Computed values

DFT-PBEsol predicts that monoclinic calcium pyroniobate (space group C2/m) (biaxially strained by +1% in the (001) plane) has a strain energy per atom of 1.063 meV/atom and an average in-plane stress (σ$_{xx}$ + σ$_{yy}$)/2 (tensile > 0) of 1.186 GPa. vdW-DF2 predicts that Cu2CdGeTe4 (space group I-4) (-4.5% biaxial strain in the (001) plane, other dimensions held) has a strain energy per atom of 35.74 meV/atom and an average in-plane stress (σ$_{xx}$ + σ$_{yy}$)/2 (tensile > 0) of -4.296 GPa. DFT-r2SCAN gives orthorhombic GaScRbF$_{7}$ (space group Amm2) (-1.2% uniaxial deformation along [001]) a strain energy per atom of 0.776 meV/atom and a σ$_{uniaxial}$ (tensile > 0) of -1.166 GPa. DFT (LDA) gives a free-standing 2D crystal of titanium disulphide (+3% in-plane biaxial strain) a strain energy per atom of 15.02 meV/atom and an average in-plane stress (tensile positive) of 2.685 N/m.